We ran PBEsol+D3 on Zn substituting for Cd (next to 4 Te) in PbCd2STe2 (P3m1) (1 in 8) (remark: doubtful: it includes the strain energy of another functional's geometry) and found that its substitutional energy is 0.08 eV.
When a gallium-on-boron substitution in tetragonal Nb3B2 (P4/mbm, tetragonal) (substitution level 1/12) is calculated with SCAN+rVV10 (remark: doubtful: it includes the strain energy of another functional's geometry), the substitutional energy is 1.51 eV.